At the HSE06 + spin-orbit coupling level, holes in cubic cadmium(II) fluoride shows a highest power factor over relaxation time (300 K) of 42 ×10¹⁰ W/(m K² s), a highest power factor over relaxation time (600 K) of 61 ×10¹⁰ W/(m K² s) and a highest power factor over relaxation time (900 K) of 66 ×10¹⁰ W/(m K² s).